Calculated properties

## (0001) surface of β-Si3N4 with 6.0 OH and 6.0 NH groups per square nanometre, reaction N-H* + HfCl4 → N-HfCl3* + HCl, in-plane cell area 1.50 nm², pressure of the gas 10 Pa
transition-state theory on r2SCAN+rVV10 results
remark: this method missed its lab check on sticking probabilities; a higher saddle may lie on the way; a lower path may exist; includes a surface proton's move; other bonds change too; the slab has a lower form; with estimated vibrations
log10 of the prefactor of the reaction from the adsorbed state in s⁻¹ (250 °C): 12.3
log10 of the rate constant of the reaction from the adsorbed state in s⁻¹ (250 °C): -11.9

## gaseous AlH3(OH2)
PBE0-D3(BJ) results
dipole moment: 4.48 D
HOMO energy: -7.59 eV
theoretical HOMO-LUMO gap: 6.39 eV
zero-point energy: 118.0 kJ/mol
standard entropy at 298 K: 282 J/(mol K)
harmonic wavenumber of the strongest infrared band: 781 cm-1

## Mo self-diffusion along the coincidence interface of Mo(110) with N-terminated WC-type TaN(0001), 15:14 supercell match, relative rotation 0.4°, with the strain (1.4% and -0.7%) applied to TaN
PBEsol results
remark: the same calculation in r2SCAN missed its lab check; an idealized interface
migration barrier of the Mo vacancy (along [-111]): 2.17 eV
migration barrier of the Mo vacancy (along [1-12]): 1.56 eV

## gaseous Ga(GeH3)Cl2⁻, doublet, anion of: dichloro(germyl)gallium
ωB97X-D3(BJ) results
zero-point energy: 0.674 eV
lowest harmonic wavenumber: 63 cm-1
highest harmonic wavenumber: 2076 cm-1

## anatase cell of 8 TiO2 units with bismuth replacing 1 of the titanium atoms and 1 H in the interstices, most stable arrangement identified, P1 cell fully relaxed at 0 GPa
r2SCAN+rVV10 results
remark: not checked against measurements
mean bond length of Ti: 1.940 Å
shortest bond of Ti: 1.832 Å
effective coordination number of Ti: 5.7
largest displacement of Ti from its ideal site: 0.31 Å
mean bond length of Bi: 2.300 Å
shortest bond of Bi: 2.176 Å

## wurtzite polymorph of GaN, (0001)-oriented film, ε = -3% (biaxial), monodomain
r2SCAN+rVV10 results
remark: not checked against measurements
piezoelectric constant d33,f of a clamped film (along its normal): 1.04 pm/V

## Co(NH3)5(OH)²⁺ (aq), six-coordinate octahedral, total spin 0
ωB97M-V/SMD//B3LYP-D4 with 12 explicit outer waters results
total intrinsic atomic orbital charge on the outer waters: 0.09 e

## amorphous 2:3:1 indium-gallium-zinc oxide, 12 O atoms (those within 4 Å of the defect) at an O vacancy holding one H (charge +1; as H on metal; the missing O was bonded to 1 In and 2 Ga; nearest metals Ga at 1.7 Å, In at 2.0 Å, Ga at 2.8 Å, Ga at 2.9 Å and Ga at 3.3 Å)
r2SCAN results
remark: not checked against measurements; a learned potential made the glass; without the cell's charged background, about 0.2 eV higher per unit of positive charge
mean initial-state O 1s binding-energy shift (relative to the same atoms without the defect): -0.10 eV

## gas-phase reaction Ru3F15 → 3 RuF5
PBE0-D3(BJ) results
remark: not checked against measurements; a ground state's spin is unsure
dissociation enthalpy at 298 K: 297.1 kJ/mol
reaction entropy at 298 K and 1 bar: 397 J/(mol K)

## step HCl* + O* → OH* + Cl* on the (0001) facet of Ru
harmonic transition-state theory on optB88-vdW//rev-vdW-DF2 results
remark: the same calculation in rev-vdW-DF2 missed its lab check on barriers; a lower minimum lies just before the saddle
log10 of the forward rate constant in s⁻¹ (200 °C, per site at unit coverages): 12.9
log10 of the forward rate constant in s⁻¹ (300 °C, per site at unit coverages): 12.6
log10 of the forward rate constant in s⁻¹ (400 °C, per site at unit coverages): 12.5

## gaseous IrO2I2⁻, singlet, anion of: diiododioxoiridium
ωB97X-D3(BJ) results
Hirshfeld charge on the Ir atom: 0.30 e
Hirshfeld charge on each O atom: -0.29 e
Hirshfeld charge on each I atom: -0.36 e

## [Ag(OH)(H2O)] (solvent: water), linear geom., spin mult. 1
B3LYP-D4/C-PCM with 12 explicit outer waters results
mean bond length from Ag to hydroxide: 2.090 Å
mean bond length from Ag to water: 2.151 Å
mean number of hydrogen bonds donated to the outer waters: 2.5
mean number of hydrogen bonds accepted from the outer waters: 2

## amorphous GeS2, reaction Ge-S + HF → Ge-F + H-S of one molecule with one Ge-S bond, at one 2.35 Å bond picked for a low transition state, with the attacked Ge bonded to 2 S, and the leaving S to 2 Ge at an angle of 83° to the bond, at the transition state
r2SCAN+rVV10 results
remark: a learned potential made the glass; the attacked bond doesn't fully break
imaginary wavenumber with the rest of the glass held still: 408 cm-1
distance from the attacked Ge to the leaving S: 2.56 Å
distance from the attacked Ge to the molecule's F: 2.12 Å
distance from the molecule's F to the transferred H: 1.16 Å
distance from the leaving S to the transferred H: 1.63 Å

## indium gallium oxide (amorphous, 1 In per 2 Ga), O atom (bonded to 1 In and 2 Ga; 3.45 Å from the defect) at an O vacancy holding one H (charge +1; as H on metal; the missing O was bonded to 2 In and 2 Ga; nearest metals Ga at 1.8 Å, Ga at 2.2 Å, In at 2.3 Å, In at 2.7 Å and Ga at 3.5 Å)
r2SCAN results
remark: such values missed their lab check; a learned potential made the glass; includes a lasting rearrangement of the glass
quadrupole coupling C_Q of ¹⁷O: 5.71 MHz
field-gradient asymmetry η: 0.42

## aqueous conversion of [Pb(CH2N5)(H2O)4]⁺ (roughly square pyramidal, singlet, ligand bound by 1 ring N) to [Pb(CH3N5)(OH)(H2O)]⁺ (trigonal pyramidal, singlet, ligand bound by 1 ring N, protonated at ring N), balanced by liquid water; ligand, in any protonation state: 5-aminotetrazolate
PBE0-D3(BJ)/SMD//B3LYP-D4 with no outer waters results
remark: not checked against measurements
standard Gibbs energy change at 25 °C: 2.5 kJ/mol

## gas-phase dissociation SnMe2I⁻ → SnMe2 + I⁻
ωB97M-V//ωB97X-D3(BJ) results
remark: not checked against measurements
dissociation energy at 0 K: 1.29 eV